Computed values

## L12 Mn<sub>3</sub>Sb (Pm-3m)
r2SCAN+DMFT at 600 K with a fixed double counting, paramagnetic, with an assumed rate for phonons results
dc resistivity ρ at T = 600 K (DMFT): 212 μΩ cm
paramagnetic DMFT Seebeck coefficient at 600 K: 10 μV/K

## Γ-Zn<sub>9</sub>Fe<sub>4</sub>
r2SCAN+DMFT at 600 K with a fixed double counting, paramagnetic, with an assumed rate for phonons results
dc resistivity ρ at T = 600 K (DMFT): 169 μΩ cm